Formula, Symmetry, Case, Functional, Result
Ga3AlAs2Sb2, P3m1, "-3% biaxial strain in the (11-20) plane, other dimensions held", HSE06, calculated E_g^dir 0.222 eV
MgZn3Se3Te, P3m1, +1% biaxial strain in the (11-20) plane, r2SCAN, calculated band gap 1.0 eV
Co4Hf3V, Im-3m, -, PBEsol, DOS near E_F (about ±0.4 eV) 0.916 states/eV per atom; spin polarization near the Fermi level 34.39 %; G_H 68.17 GPa; isotropic Young's modulus in the Voigt–Reuss–Hill (VRH) scheme 180.9 GPa; highest Γ-point phonon frequency of the simulation cell 205.2 1/cm; maximum site-projected spin moment 1.513 μ_B
SrLiAs, P-6m2, -, optB88-vdW, Debye temperature Θ_D from the average sound velocity 308.8 K